First-principles data

When the band of the Ge-H stretch of GeH2 bonded to Ge (one mode per cell) at the reacting site after the step Ge2H6(g) → Ge2H5* + H* (at the two atoms of one dimer (bare Ge and bare Ge)) on clean 2×1-reconstructed Si(001) surface (2.4 nm² supercell) is calculated with GGA-PBEsol (remark: not checked against measurements; the product may have lower forms), the out-of-plane IR intensity per cell is 5.5 km/mol.

When the band of the O-H stretch of weakly hydrogen-bonded OH bonded to Si (one mode per cell) at the reacting site before the step Y-O-H* + HfCl4 → Y-O-HfCl3* + HCl (earlier: YCp3 binds at O-H and loses Cp as CpH, then H2O replaces the grafted group's Cp with OH, releasing CpH (twice)) on α-cristobalite SiO2(101) with a single-silanol density of 4.9 nm⁻² (1.6 nm² supercell) is calculated with GGA-PBEsol (remark: not checked against measurements; one OH had gained or lost an atom beforehand, which the equation doesn't show), the out-of-plane IR intensity per cell is 14 km/mol.

We ran rev-vdW-DF2 on the band of the antisymmetric deformation of CH3 bonded to three Ru (6 modes per cell) at the reacting site after the step AlMe2* → AlMe* + Me* (earlier: AlMe3 monomer dissociates at its bond to Me) on bare ruthenium (0001) substrate (1.0 nm² supercell) (remark: not checked against measurements; one Me had left the Al atom beforehand, which the equation doesn't show; the product may have lower forms) and found that its out-of-plane IR intensity per cell is 0.3 km/mol.

We ran GGA-PBEsol on the band of the bend of CH bonded to two C and Co (mixed with the C-C stretch of CH bonded to two C and Co; the highest in wavenumber of 6 such; 2 modes per cell) at the reacting site after the step CoCp(CO)2 → Co(C5H5)(CO)* + CO* on bare molybdenum (110) substrate (1.1 nm² supercell) (remark: not checked against measurements; the product may have lower forms) and found that its out-of-plane IR intensity per cell is 0.8 km/mol.

We ran GGA-PBEsol on the band of the Si-N stretch of NH2 bonded to Si (mixed with the motion of the slab's own bonds; rock of NH2 bonded to Si; 7 modes per cell) at the reacting site after the step N-MoF5* + NH3 → N-MoF4(NH2)* + HF (earlier: MoF6 binds at N-H and loses F as HF; one surface proton had also moved) on NH2/NH-terminated β-Si3N4(0001) (6.0 NH2 nm⁻², 6.0 NH nm⁻²) (1.5 nm² supercell) (remark: not checked against measurements; the product may have lower forms; rough, from few k-points) and found that its infrared intensity per cell, sum of the two in-plane polarizations is 790 km/mol.

When the band of the rock of CH3 bonded to Si (the 3rd highest in wavenumber of 3 such; one mode per cell) at the reacting site after the step SiMe3(NMe2) → SiMe3* + NMe2* on adsorbate-free (-111) face of monoclinic-phase HfO2 (1.3 nm² supercell) is calculated with rev-vdW-DF2 (remark: not checked against measurements; the product may have lower forms), the out-of-plane IR intensity per cell is 0.1 km/mol.

When the band of the torsion of CH3 bonded to N (mixed with the skeletal bend at Ir bonded to 9 Ir and N; skeletal bend at N bonded to two C and two Ir; one mode per cell) at the reacting site after the step SiMe3* → SiMe2* + Me* (earlier: SiMe3(NMe2) dissociates at its bond to NMe2) on bare iridium (111) substrate (1.0 nm² supercell) is calculated with rev-vdW-DF2 (remark: not checked against measurements; the product may have lower forms), the out-of-plane IR intensity per cell is 0.0 km/mol.

When the band of the bend of OH bonded to two Zr (the 3rd highest in wavenumber of 3 such; 2 modes per cell) at the reacting site before the step O-H* + HfCl4 → O-HfCl3* + HCl on OH-terminated monoclinic ZrO2(001) (7.5 bridging OH nm⁻²) (1.1 nm² supercell) is calculated with GGA-PBEsol (remark: not checked against measurements; less sure, as it couples to atoms that were held), the out-of-plane IR intensity per cell is 15 km/mol.

We ran rev-vdW-DF2 on the band of the rock of SiH3 bonded to O (mixed with the skeletal bend at SiH3 bonded to O; 2 modes per cell) at the reacting site after the step O-H* + SiH3(NiPr2) → O-SiH3* + HNiPr2 on amorphous InGaZnO4 surface model (OH coverage = 6.9 nm⁻²) (1.2 nm² supercell) (remark: not checked against measurements; one small patch, and a learned potential made the glass; the product may have lower forms) and found that its out-of-plane IR intensity per cell is 19 km/mol.

When the band of the O-H stretch of hydrogen-bonded OH bonded to two Al and Ru (the lower in wavenumber of 2 such; one mode per cell) at the reacting site after the step O-H* + Ru(EtCp)2 → O-Ru(EtCp)* + EtCpH on hydroxyl-covered (0001) face of alpha-Al2O3 with 15.3 bridged OH groups/nm² (1.4 nm² supercell) is calculated with r²SCAN+rVV10 (remark: not checked against measurements; the product may have lower forms), the out-of-plane IR intensity per cell is 8.2 km/mol.

When the band of the O-H stretch of weakly hydrogen-bonded OH bonded to three La (the lower in wavenumber of 2 such; one mode per cell) on (0001)-oriented hexagonal La2O3 with a hydroxylated surface (OH coverage: 10.0 nm⁻²) (1.2 nm² supercell) is calculated with r²SCAN+rVV10 (remark: not checked against measurements; one of several forms of this termination), the out-of-plane IR intensity per cell is 6.2 km/mol.

When the band of the C-C stretch of CH3 bonded to C (mixed with the N-C stretch of CH3 bonded to N; the 2nd highest in wavenumber of 3 such; 2 modes per cell) at the reacting site after the step Hf(NEtMe)4 → Hf(NEtMe)3* + NEtMe* on bare buckled-dimer Ge(100)-p(2×2) surface (1.3 nm² supercell) is calculated with rev-vdW-DF2 (remark: not checked against measurements; the product may have lower forms), the out-of-plane IR intensity per cell is 26 km/mol.